free-standing Hf0.5Zr0.5O2 slab (parent phase: monoclinic P21/c, orientation: (111), cation layers: 5), alternating planes of hafnium and zirconium, uptake of 3 NH3 per 49 Å² cell on each face by r2SCAN+rVV10 (remark: not checked against measurements; sensitive to the arrangement of H) => mean bond length of NH3 bound to 1 cation (at the face with the lower vacuum level) 2.39 Å, mean Bader charge of NH3 bound to 1 cation (at the face with the lower vacuum level) 0.03 e, mean bond length of O bound to 2 cations (at the face with the lower vacuum level) 2.06 Å, mean Bader charge of O bound to 2 cations (at the face with the lower vacuum level) -1.31 e, mean bond length of O bound to 3 cations (at the face with the lower vacuum level) 2.14 Å, mean Bader charge of O bound to 3 cations (at the face with the lower vacuum level) -1.33 e